Computed values

formula, space group, system, method, result, experiment
Ta₂CrMn₂Fe, "C2/m, No. 12", -, DFT (LDA), DOS within ~0.2 eV of E_F 1.434 states/eV per atom; spin polarization around the Fermi energy -10.68 %; maximum atom-resolved spin moment 1.096 μ_B, -
MgInAlSe₄, "I4̄, No. 82", +1.5% biaxial strain parallel to (110), DFT-PBEsol, static ε_r 9, -
Cd₃In₂GaP₃Se₃, "Cm, No. 8", -0.8% biaxial strain parallel to (010), DD-r2SCANH, calculated band gap E_g 1.6 eV, -
BaPtZn, P63/mmc, -, DFT-PBEsol, free-carrier plasma energy averaged over all directions 4.040 eV; in-plane Drude plasma frequency 4.310 eV; c-axis Drude plasma frequency 3.438 eV; direction-averaged ρλ 21.41 10⁻¹⁶ Ω m²; resistivity–mean free path product in the basal plane 19.20 10⁻¹⁶ Ω m²; c-axis resistivity scaling figure of merit (ρ_0λ) 27.78 10⁻¹⁶ Ω m², -
FeMn₄, "I4/m, No. 87", -, DFT (LDA), net spin moment 0.0 μB/atom, -
Sn₂Pb₃Si₃, "Amm2, No. 38", -, r2SCAN+SOC, atomic volume 31 Å³/atom, -
epsilon-Ag₃Sn, "Pmmn, No. 59", uniaxially strained by +0.75% along [010], HISS, calculated band gap E_g 0.0 eV, "unstrained Ag3Sn (Pmmn): band gap = 0 eV (a metal, no gap)"
CdI2-type hafnium diselenide, -, uniaxially strained by -0.8% along [112̄0], HSE06+D3(BJ), atomic volume 23 Å³/atom, -